We ran r2SCAN+rVV10 on the band of the antisymmetric Zr-F stretch of F bonded to three Zr (mixed with the Zr-F stretch of F bonded to two Zr; 3 modes per cell) on fluorinated monoclinic ZrO2(-111), with 18.0 F per nm² (1.3 nm² cell) (remark: such values missed their lab check in r2SCAN+rVV10) and found that its harmonic vibrational frequency of the band's lowest mode is 512 1/cm and its ω_harm (highest mode of the band) is 521 1/cm.